First-principles data

formula, case, theory, remark, molecular adsorption energy (negative if bound) [eV]
clean Ir(111) surface, "HfCl4 adsorbed on a full inhibitor layer of butanethiol (bound by BuSH → C4H9S* + ½ H2; 5.7 per nm²), 1.59 nm² supercell", r²SCAN+rVV10, not checked against measurements, -0.30
bare Ru(0001), "imidazole adsorbed, 1.01 nm² cell", RPBE//r²SCAN+rVV10, not checked against measurements, -0.22
amorphous Al2O3 surface with an OH density of 7.2 nm⁻², "WOCl4 adsorbed on a full inhibitor layer of aniline (bound by aniline + OH* → C6H6N* + H2O; 4.5 per nm²), 1.11 nm² supercell", rev-vdW-DF2//r²SCAN+rVV10, not checked against measurements; one patch of a glass that a learned potential made; the slab has a lower form, -0.47
hydroxylated rutile SnO2(110) (4.7 terminal and 4.7 bridging OH per nm²), "bis(ethylcyclopentadienyl)ruthenium adsorbed on a full inhibitor layer of (dimethylamino)trimethylsilane (bound by SiMe3(NMe2) + H* → SiC3H9* + C2H7N; 2.3 per nm²), 1.29 nm² supercell", HSE06-D3(BJ)//r²SCAN+rVV10, not checked against measurements; sensitive to the slab's thickness, -0.57
amorphous HfO2 with 6.7 OH per nm², "(cyclopentadienyl)indium adsorbed, 1.19 nm² cell", ωB97M-V//r²SCAN+rVV10, not checked against measurements; one patch of a glass that a learned potential made, -0.96
"W native oxide, modeled as a-WO3 with 4.1 OH/nm²", "MoO2Cl2 adsorbed on a full inhibitor layer of trimethoxy(propyl)silane (bound by Si(nPr)(OMe)3 + H* → SiC5H13O2* + CH4O; 2.0 per nm²), less one molecule per cell,, 1.46 nm² supercell", ωB97M-V//r²SCAN+rVV10, not checked against measurements; one patch of a glass that a learned potential made, -0.65
hydroxylated wurtzite ZnO(0001) (5.6 bridging OH/nm²), "bis(ethylcyclopentadienyl)ruthenium adsorbed on a full inhibitor layer of (dimethylamino)trimethylsilane (bound by SiMe3(NMe2) + H* → SiC3H9* + C2H7N; 2.8 per nm²), 1.44 nm² supercell", HSE06-D3(BJ)//r²SCAN+rVV10, not checked against measurements; the polar slab has an unscreened field, -0.55
clean TiN (100) facet, "bis(acetylacetonato)dioxomolybdenum adsorbed on a full inhibitor layer of butanethiol (bound by BuSH → C4H9S* + ½ H2; 5.6 per nm²), less one molecule per cell,, 1.78 nm² supercell", r²SCAN+rVV10, not checked against measurements; its electronic state is in doubt; the reference layer relaxed to a lower form, -0.64
bare Cu(111), "HfCl4 adsorbed on a full inhibitor layer of butyltrihydroxysilane (bound by Si(nBu)(OH)3 → SiC4H11O3* + ½ H2; 5.4 per nm²), 1.48 nm² cell", optB88-vdW//r²SCAN+rVV10, not checked against measurements; the reference layer relaxed to a lower form, -0.37
clean W(110) surface, "tetraisopropoxohafnium adsorbed on a full inhibitor layer of butanethiol (bound by BuSH → C4H9S* + ½ H2; 6.1 per nm²), less one molecule per cell,, 1.48 nm² supercell", r²SCAN+rVV10, not checked against measurements; the reference layer relaxed to a lower form, -0.75
"amorphous Si3N4 with 4.3 NH2 and 4.3 NH per nm², carrying the product of N-H* + Ru(EtCp)(NC4H4) → N-Ru(EtCp)* + pyrrole", "H2 adsorbed, 1.16 nm² supercell", r²SCAN+rVV10, not checked against measurements; one patch of a glass that a learned potential made; the precursor's own reaction is doubtful; the slab has a lower form, -0.10
clean Mo(110) surface, "tricarbonyl(cycloheptatriene)molybdenum adsorbed on a full inhibitor layer of acetic acid (bound by AcOH → C2H3O* + O* + ½ H2; 3.9 per nm²), 1.54 nm² supercell", r²SCAN+rVV10, not checked against measurements, -0.83
amorphous SiO2 surface with an OH density of 4.1 nm⁻², "hydridodimethylaluminium adsorbed on a full inhibitor layer of (dimethylamino)trimethylsilane (bound by SiMe3(NMe2) + H* → SiC3H9* + C2H7N; 2.8 per nm²), less one molecule per cell,, 1.45 nm² supercell", HSE06-D3(BJ)//r²SCAN+rVV10, not checked against measurements; one patch of a glass that a learned potential made; the slab has a lower form, -0.98
clean Co(0001) surface, "tricarbonyl(cycloheptatriene)molybdenum adsorbed, 0.84 nm² supercell", rev-vdW-DF2//r²SCAN+rVV10, this method missed its lab check on desorption, -2.65
"Cu2O(100) with 5.6 bridging OH per nm² (a model of copper's native oxide), carrying the product of O-H* + MoO2(acac)2 → O-MoO2(acac)* + Hacac", "H2 adsorbed, 1.43 nm² cell", optB88-vdW//r²SCAN+rVV10, not checked against measurements; the precursor's own reaction is doubtful, -0.12
Si(100)-(2×1):Cl with one Cl per dimer atom, "(1-ethyl-1,4-cyclohexadiene)(ethylbenzene)ruthenium adsorbed, 1.18 nm² supercell", rev-vdW-DF2//r²SCAN+rVV10, not checked against measurements; an electron probably moves on adsorption; crowded by its periodic images, -0.68